| Crystal | Functional | Remark | Shortest bond between an Rh atom of the adsorbate and an Rh atom of the surface [angstrom] | Smallest bond length between C of the adsorbate and Rh of the surface [angstrom] | Length of the Rh–C bond in the adsorbed state [angstrom] | Longest C–C bond in the adsorbed species [angstrom] |
|---|---|---|---|---|---|---|
| Rh–(cyclic C(CH2)CHCHCHCH) fragment on the Rh(100) surface | rev-vdW-DF2 | an adsorbate's ring lies on the surface, and has nearly left its metal | 2.50 | 2.13 | 2.05 | 1.49 |